Computed values

MgLa2Y (space group I-4m2); r2SCAN; (ρλ)_c 19.85 10⁻¹⁶ Ω m²
tetragonal MgRh2B2 (space group I4/mmm); r2SCAN; (ρλ)_c 35.90 10⁻¹⁶ Ω m²